Computed values

When KVH2Cl8 (space group #2) is calculated with r2SCAN+rVV10, the electron mass (at 14° from b) is 3.3 m_e, the electron mass (at 15° from the normal to the bc plane) is 5.2 m_e and the electron mass (at 2° from the normal to the ab plane) is 50 m_e.
We ran r2SCAN on the sodium barium platinum hydride NaBaPtH3 (space group #194) and found that its electron mass (in the ab plane) is 0.56 m_e and its electron mass (along c) is 0.26 m_e.
When K2TeO3 (space group P-3) is calculated with r2SCAN, the electron mass (in the ab plane) is 1.1 m_e and the electron mass (along c) is 1.8 m_e.
We ran r2SCAN on Yb2SiS4 (space group #11) and found that its electron mass (at 2° from c) is 0.34 m_e, its electron mass (along b) is 0.63 m_e and its electron mass (at 2° from the normal to the bc plane) is 0.66 m_e.
We ran r2SCAN+U on CaLaFeSnO6 (space group #7) and found that its electron mass (at 4° from the normal to the ab plane) is 41 m_e.
We ran r2SCAN+U on ZnMnP2O7 (space group #2) and found that its electron mass (at 14° from [1−1−1]) is 0.46 m_e, its electron mass (at 9° from a) is 0.47 m_e and its electron mass (at 6° from [01−1]) is 0.49 m_e.
When the rubidium potassium ruthenium oxide Rb2K3RuO6 (space group #12) is calculated with r2SCAN, the electron mass (at 4° from a) is 3.5 m_e, the electron mass (at 4° from the normal to the ab plane) is 14 m_e and the electron mass (along b) is 18 m_e.
When Ca4Sb2S (space group #122) is calculated with r2SCAN+rVV10, the electron mass (in the ab plane) is 3.6 m_e and the electron mass (along c) is 0.39 m_e.
When the lanthanum magnesium antimonide LaMg3Sb3 (space group #148) is calculated with r2SCAN+rVV10, the electron mass (in the ab plane) is 0.38 m_e and the electron mass (along c) is 7.4 m_e.
When SiAs2 (space group #12) is calculated with r2SCAN+rVV10, the electron mass (along b) is 0.16 m_e, the electron mass (along [10−1]) is 0.41 m_e and the electron mass (at 24° from the normal to the ab plane) is 3.2 m_e.
We ran r2SCAN+rVV10 on the rubidium palladium telluride Rb2PdTe2 (space group #71) and found that its electron mass (along a) is 0.31 m_e, its electron mass (along b) is 0.39 m_e and its electron mass (along c) is 7.4 m_e.
We ran r2SCAN on Ba4Nd4Zn3PtO15 (space group #186) and found that its electron mass (in the ab plane) is 5.4 m_e and its electron mass (along c) is 6.9 m_e.